When Ba₂RhNi in R3m, #160 is calculated with r2SCAN, the lattice parameter a is 4.289 Å and the c lattice constant is 25.67 Å. When LaPt₂Zn₂ (100) in I4/mmm, #139 (6.0 Å thick layer) is calculated with HSE06 (remark: doubtful: it includes the strain energy of another functional's geometry), the surface energy σ is 1.2 J/m2. We ran HSE06 on alpha-zirconium monosilicide (110) (6.6 Å thick layer) (remark: doubtful: it includes the strain energy of another functional's geometry) and found that its surface energy σ is 1.9 J/m2. When Ti₃Co₃Ni₂Al₂ in C2/m, #12 is calculated with PBEsol, the volume per atom is 12 Å³/atom. When YSc₂AlC in P4/mmm, #123 is calculated with HSE12s, the density of states N(E) averaged over approximately EF ± 0.4 eV is 0.184 states/eV per atom. When the neutral platinum vacancy (site 2 of 4) in HfPt₄Se₉Te in P3m1, #156 (45-atom supercell, elemental reference states) is calculated with rev-vdW-DF2 (remark: doubtful: it includes the strain energy of another functional's geometry), the defect formation energy is 2.7 eV. When Hg substituting for In (next to 4 P) in In3Ga3P2As4 in P3m1 (1 in 9) is calculated with PET-OMat-S (machine-learned potential), the ΔE_sub is 1.2 eV. When La₂TaN₃O (100) in Immm, #71 (9.9 Å thick layer) is calculated with HISS, the calculated lowest direct band-gap energy E_dir is 2.155 eV. When Cd substituting for Lu in fergusonite LuNbO4 in C2/c (1 in 4) is calculated with r2SCAN, the lattice parameter a is 7.086 Å, the length of lattice vector b is 10.86 Å, the c lattice constant is 5.072 Å, the average distance from the dopant site to its 8 nearest neighbors is 2.386 Å and the per-atom volume change ΔV/V0 is 0.906 %. When the neutral scandium vacancy (next to 2 Sc, 4 Si and 8 Zn) in Sc₂Zn₃Si in Fmmm, #69 (supercell size: 36 atoms) is calculated with SG4, the density of states N(E) averaged over approximately EF ± 0.4 eV is 0.529 states/eV per atom. We ran r2SCAN+rVV10+SOC on silicon-site aluminum in Pt₅PbSi in P4/mmm, #123 (1 in every 4 substituted) and found that its density of states N(E) averaged over approximately EF ± 0.4 eV is 0.302 states/eV per atom. When Zr4Ti2Ge3 in Amm2 is calculated with SevenNet-l3i5 (machine-learned potential), the volume per atom is 19 Å³/atom. When the neutral arsenic vacancy (site 2 of 3) in InAl₇P₅As₃ in Cm, #8 (supercell size: 32 atoms) is calculated with HSE06 (remark: doubtful: the k-mesh, or the interpolation on it, may be too coarse), the total magnetization of the cell is 0.500 μ_B and the maximum spin magnetic moment on a single atom is 0.046 μ_B. We ran r2SCAN+D3(BJ) on Ga₃N₂P (100) in Imm2, #44 (8.5 Å thick layer) and found that its valence band maximum below the vacuum level is 5.6 eV. When silicon-site germanium (next to 1 Ni, 1 Si and 7 Zr) in Zr₃NiSi₃ in C2/m, #12 (8.33% Ge substitution) is calculated with LDA, the density of states N(E) averaged over approximately EF ± 0.4 eV is 0.484 states/eV per atom. We ran PET-OMat-S (machine-learned potential) on Na₂PtTe₂ in Cmc2₁, #36 and found that its volume per atom is 28 Å³/atom. When Ag₈Si₃GeS₁₂ in P1, #1 is calculated with PBEsol, the hole eff. mass (directional harmonic avg.) is 1.690 mₑ. When aluminum orthoarsenate in P2₁, #4 is calculated with SevenNet-l3i5 (machine-learned potential), the formation energy is -2.0 eV per atom. When AlAsO4 (P3121) is measured, the formation enthalpy is -1431.1 kJ/mol (298.15 K). When Pt₆CuSb in Fm-3m, #225 is calculated with r2SCAN, the lattice parameter a is 7.915 Å. When the (100) surface of Mn3Ga2Al2 in C2/m (4.0 Å film) is calculated with HSE06 (remark: doubtful: it includes the strain energy of another functional's geometry), the surface energy σ is 1.2 J/m2. We ran HSE06 on Ga₂AlTe₄ in I-42m, #121 and found that its density of states N(E) averaged over approximately EF ± 0.4 eV is 0.366 states/eV per atom. When the neutral niobium vacancy (site 3 of 5) in TaNb₇AsP₇ in P2, #3 (32-atom supercell, elemental reference states) is calculated with r2SCAN, the defect formation energy is 4.5 eV. We ran LDA on a neutral bismuth self-interstitial in Sn₃SbBi₃ in P-1, #2 (28-atom supercell, elemental reference states) (remark: doubtful: it includes the strain energy of another functional's geometry) and found that its defect formation energy is 1.2 eV. We ran PBEsol on nickel-site palladium in Hf₃Fe₂Ni in P4/mmm, #123 (1 in every 4 substituted) and found that its density of states N(E) averaged over approximately EF ± 0.4 eV is 0.796 states/eV per atom.